Computed values

| Compound | Space group | System | Theory | Frequency at which the normalised accumulated lattice thermal conductivity reaches 50% [cm^-1] | Frequency at which the normalised accumulated lattice thermal conductivity reaches 90% [cm^-1] |
|---|---|---|---|---|---|
| BaZrSi3O9 | P-6c2 | at 600 K | r²SCAN | 52 | 355 |
| Y4AgBiS8 | R3m, no. 160 | T = 300 K | r2SCAN+rVV10 | 28 | 112 |